compound, symmetry, system, method, remark, result
indium gallium zinc oxide, No. 10, "W atom occupying an In lattice site, Ga and Zn ordered in rows, charge +1, spin 1, on the In site with 6 O at a mean 2.19 Å, about C2h symmetry", r²SCAN on HSE06 geometries, sensitive to the k-mesh, net spin magnetization summed over all Ga sites 0.01 electrons; net spin magnetization summed over all In sites 0.09 electrons; net spin magnetization summed over all O sites 0.40 electrons; net spin magnetization summed over all W sites 1.49 electrons; net spin magnetization summed over all Zn sites 0.01 electrons
amorphous In-Ga-Zn-O (In:Ga:Zn = 2:1:2), -, "O atom (bonded to 3 In; to 3 In and 1 Zn without the defect; 3.31 Å from the defect) at interstitial H (charge -1; as H on metal; nearest metals Zn at 1.6 Å, In at 2.1 Å, In at 2.6 Å, In at 3.0 Å and In at 3.4 Å)", r2SCAN, such values missed their lab check; a learned potential made the glass; usually not the lowest form at this charge, ¹⁷O NMR quadrupolar coupling parameter C_Q 5.13 MHz; quadrupole asymmetry parameter η 0.32
adsorbate-free Co(0001), -, "surface Co atom (bonded to 9 Co, and to C of the adsorbate; level with the adsorbate-free surface's top heavy atom) beside intact adsorbed RuCp2, surface coverage 1.19 nm⁻²", r²SCAN+rVV10, "partly dissociated, with a bond stretched by over 18%; at best metastable, as a reacted form is lower", shortest Co-Co bond distance 2.39 Å; length of the longest cobalt–cobalt bond 2.51 Å; Co–C bond length to the adsorbate 2.29 Å
C on Si's site near the interface of Al2O3 on 4H-SiC(0001), -, "0.6 Å into the 4H-SiC from interface 2, the C face, (000-1), of 4H-SiC against Al2O3, at a site bonded to 4 C", HSE06, one site in one model; a metastable level; includes a wider rearrangement of the stack; this method missed its lab check; includes rebonding, "total mass-weighted displacement, 0/-1 22.2 amu^½ Å"
single F adatom on bare rutile TiO2(110), -, -, transition-state theory on HSE06//r²SCAN+rVV10 with r²SCAN+rVV10's prefactor, the same calculation in r2SCAN+rVV10 missed its lab check on barriers; it may desorb before it hops; the program warned about an electronic state; may depend on the cell and k-mesh; depends on the slab's thickness, per-path rate constant for hopping in the lowest-barrier direction at 25 °C 5.2e-13 s⁻¹; per-path rate constant for hopping in the lowest-barrier direction at 100 °C 5.3e-08 s⁻¹; per-path rate constant for hopping in the lowest-barrier direction at 250 °C 0.028 s⁻¹; per-path rate constant for hopping in the lowest-barrier direction at 400 °C 41 s⁻¹
4H-carborundum, -, "O atom occupying a C lattice site neighboring a Sc atom occupying a Si lattice site, hk pair with h on the C sublattice and k on the Si sublattice, net magnetic moment 0 μB when the charge is +1 and 1 μB when it is 0", HISS, "the carrier changes its orbital on the way; from an extrapolated curve; such barriers missed their lab check, and real ones can be far lower", "classical barrier to electron trapping by the defect in charge state +1, from configuration-coordinate curves 0.03 eV; ΔEb for e⁻ capture (Marcus), initial charge state +1 0.02 eV; hole capture barrier from Marcus theory (initial charge state 0) 0.50 eV"
a bilayer of GaSe-type GaInTe2 (Te-In-Ga-Te from the bottom) on GaSe-type GaInTe2 (Te-Ga-In-Te from the bottom) in AbbA BccB stacking, -, "sites lettered from the bottom, anions in capitals", rev-vdW-DF2, not checked against measurements; sensitive to the choice of valence shells, perpendicular distance between facing atomic planes of neighbouring layers 3.294 Å
gallium mononitride, -, "Mn atom occupying a Ga lattice site neighboring a Sc atom occupying a Ga lattice site, charge +1, spin 3/2, about Cs symmetry, nucleus: Ga with 4 N at 1.93 to 1.97 Å, 3.19 Å from the atom with the most spin, mean of 2 alike", DD-PBE0 on HSE06 geometries, the isotropic part lacks core polarization, ⁶⁹Ga isotropic hyperfine coupling 28.5 MHz; Ga-69 dipolar hyperfine constant A_dip (A∥ = A_iso + 2A_dip) 2.05 MHz
"strontium-doped tetragonal ZrO2 (P42/nmc), 3.12% of cation sites, with O vacancies on 1.56% (compensating) plus 3.12% (uncompensated) of O sites", -, "zero external stress, random alloy modelled by one Zr31SrO61 SQS", r²SCAN+rVV10, -, volume per cation 33.67 Å³
hafnium zirconate, No. 7, "Al atom occupying a Zr lattice site neighboring a N atom occupying an O lattice site, polar orthorhombic phase, Hf and Zr in alternate (001) planes, charge +3, spin 1/2, on the O site with 1 Hf and 2 Zr at a mean 2.11 Å, about C1 symmetry, nucleus: O with 1 N at 1.35 Å and 2 Hf at 2.22 to 2.30 Å, 1.35 Å from the atom with the most spin", PBEsol on HSE06 geometries, -, ¹⁷O isotropic hyperfine coupling constant -6.32 MHz; uniaxial hyperfine constant b of the oxygen-17 nucleus (A∥ = a + 2b) -22.4 MHz; ¹⁷O quadrupolar coupling constant CQ -12.2 MHz; net unpaired spin inside the atomic Voronoi polyhedron 0.132 electrons
normal Ge-Si bond close to the Ge(001)/SiO2 interface, -, "layer: amorphous SiO2, distance from interface 2: 0.2 Å, bonded atoms: 2 Ge + 1 O + 1 Si", HSE06, one site in one model; the defect moves or rebonds away from this site, "net spin magnetic moment in charge state +1 1 μ_B; shortest distance across the site, Ge-Si (charge state +1) 4.33 Å; largest atomic Hirshfeld spin population, on Ge, charge state +1 0.37 μ_B"
titanium, No. 194, iron on the titanium sublattice at the γus configuration for (10-10) slip by 1/3[-12-10], RPBE on r²SCAN geometries, not checked against measurements, "E_seg at the site nearest the fault plane, negative for binding -0.023 eV; segregation energy at the lowest-energy site near the fault (negative = bound) -0.301 eV"
SiO2(101) surface in the α-cristobalite phase with a silanol number of 4.9 OH/nm² (single silanols), -, "etch step (*CH2)SiF3 + H2O(g) → *CH3 + SiF3(OH)(g) (H2O breaking the last Si-C back bond), A_cell = 1.63 nm²", r²SCAN+rVV10, -, vacuum-referenced highest occupied eigenvalue of the slab prior to the step -8.29 eV; lowest unoccupied orbital energy of the initial slab on the absolute vacuum scale -1.57 eV; change in outward dipole moment per cell from the initial surface to the transition state -0.28 e Å
HCOO adsorbed on Ru(10-15) precovered with 8.9 CO per nm², -, 1.35 nm² cell, rev-vdW-DF2, this method missed its lab check on clean surfaces; the search may have missed a lower arrangement of the layer, "formation energy referenced to gas-phase H2O, CH4 and H2 0.95 eV; weakening of adsorption relative to the clean surface (positive if weaker) 0.90 eV"
monoclinic HfO2, P21/c, "Sn on Hf's site next to Ti on Hf's site, charge +1, spin 1/2, about C1 symmetry, nucleus: O with 3 Hf at 2.15 to 2.24 Å and 1 Ti at 2.24 Å, 2.83 Å from the atom with the most spin", HSE06, -, oxygen-17 hyperfine interaction tensor eigenvalue closest to zero -0.59 MHz; ¹⁷O HFC principal value Aii (second largest in magnitude) -0.63 MHz; largest-magnitude principal value of the ¹⁷O hyperfine tensor -11.3 MHz; core-polarization contribution to the ¹⁷O isotropic hyperfine coupling constant 2.75 MHz
short-circuited Pt(001)/PbZr0.5Ti0.5O3(001)/Pt(001) capacitor with a tetragonal P4mm film, -, "16 cation planes thick, ending in (Zr,Ti)O2 below and PbO above, ordered alloy, fcc Pt strained to fit the film, abrupt single-domain model, polarized away from the top interface", PBEsol on r²SCAN+rVV10 geometries, not checked against measurements, "through-thickness electric field in the film (positive along P, negative against it) -3.2 MV/cm"